Calculated properties

Q: What does r²SCAN+SOC give for neutral antisite Sc on the Pt sublattice (site 2 of 2) in Sc₅Pt₄Ga (P4/mmm) (40-atom cell, μ_i = μ_i(pure element)) (remark: doubtful: it includes the strain energy of another functional's geometry)?
A: The defect formation energy is 2.4 eV.

Task: estimate the hybrid DFT (HSE06) result for a neutral Mg vacancy (site 2 of 2) in Mg2SnSiN4 (P21) (32-atom cell, from the pure elements).
Answer: defect formation energy 6.9 eV

Task: estimate the r²SCAN+D3(BJ) result for a neutral Sc-site vacancy (site 1 of 2) in Sc₂GaAlN₄ (Pm) (32-atom cell, μ_i = μ_i(pure element)).
Answer: defect formation energy 9.7 eV

Q: What does vdW-DF2 give for a neutral S-site vacancy (site 1 of 2) in Cd₃STe₂ (P3m1) (48-atom cell, μ_i = μ_i(pure element)) (remark: doubtful: it includes the strain energy of another functional's geometry)?
A: The defect formation energy is 1.8 eV.

Task: estimate the OFR2 result for a neutral Se-on-Hg antisite (site 3 of 3) in CdHg6SeTe6 (Imm2) (28-atom cell, from the pure elements) (remark: doubtful: it includes the strain energy of another functional's geometry).
Answer: defect formation energy 1.4 eV

Task: estimate the DFT (PBEsol) result for neutral antisite Y on the Sc sublattice (site 1 of 3) in YSc₃Cu₄ (P4/mmm) (32-atom cell, μ_i = μ_i(pure element)).
Answer: defect formation energy 0.3 eV

Task: estimate the DFT (r2SCAN) result for a neutral Co-site vacancy in Ca₃CoMnO₆ (R3̄c) (44-atom cell, μ_i = μ_i(pure element)) (remark: doubtful: the run may have ended in a false, metastable or unconverged electronic or spin state).
Answer: defect formation energy 1.0 eV

Q: What does hybrid DFT (HSE06) give for a neutral Au vacancy (10-fold site) in Au8CuSn2 (Immm) (33-atom cell, from the pure elements) (remark: doubtful: it includes the strain energy of another functional's geometry)?
A: The defect formation energy is 0.8 eV.

Task: estimate the DFT (PBEsol) result for a neutral Se-site vacancy in Mg₃CdSe₄ (P4̄3m) (32-atom cell, μ_i = μ_i(pure element)).
Answer: defect formation energy 3.4 eV

Task: estimate the PET-OMat-S (machine-learned potential) result for a neutral N-site vacancy in Zr₂GaN (R3m) (28-atom cell, μ_i = μ_i(pure element)).
Answer: defect formation energy 4.2 eV

Q: What does DFT (PBEsol) give for a neutral Rb interstitial in Rb₂TcF₆ (P3̄m1) (27-atom cell, μ_i = μ_i(pure element))?
A: The defect formation energy is 0.1 eV.

Task: estimate the DFT (r2SCAN) result for neutral antisite Sn on the Sb sublattice (site 2 of 4) in Au₄In₃SnSb₄ (Cm) (36-atom cell, μ_i = μ_i(pure element)).
Answer: defect formation energy -0.3 eV

Task: estimate the r²SCAN+rVV10 result for a neutral Pt vacancy (next to 2 Mg, 8 Pt and 2 Sn) in MgPt6Sn (P4/mmm) (32-atom cell, from the pure elements).
Answer: defect formation energy 1.4 eV

Task: estimate the DFT (PBEsol) result for neutral antisite Pt on the Al sublattice in MgPt₆Al (P4/mmm) (32-atom cell, μ_i = μ_i(pure element)).
Answer: defect formation energy 3.3 eV

Q: What does MACE-MPA-0 (machine-learned potential) give for a neutral Te-site vacancy (site 4 of 4) in ZrPtSe₂Te₂ (P3m1) (36-atom cell, μ_i = μ_i(pure element)) (remark: doubtful: it includes the strain energy of another functional's geometry)?
A: The defect formation energy is 1.5 eV.

Q: What does DFT (PBEsol) give for neutral F in an interstitial position in RbBeCl₃ (Cmc2₁) (30-atom cell, μ_i = μ_i(pure element))?
A: The defect formation energy is -1.2 eV.